DFT results

| crystal | symmetry | method | remark | bulk modulus [GPa] |
|---|---|---|---|---|
| Sr2AuCoSi2 | P-4m2 | PBEsol | not the ground state | 28 |
| tetragonal Li$_{2}$KBN$_{2}$ | I4/mmm | PBEsol | - | 59 |
| Hf2Ga | I4/mmm | PBEsol | - | 124 |
| rhombohedral AuCs$_{2}$H | R$\bar{3}$m | PBEsol | - | 9 |
| V4AgCuC2 | P-6m2 | PET-MAD-S 1.6 (machine-learned potential) | - | 159 |
| hexagonal ZnSrSb | P6$_{3}$/mmc | PBEsol | - | 44 |
| tetragonal CuRu$_{2}$Nb | P4/mmm | PBEsol | - | 258 |
| hexagonal ScFrS$_{2}$ | P6$_{3}$/mmc | PET-MAD-S 1.6 (machine-learned potential) | - | 53 |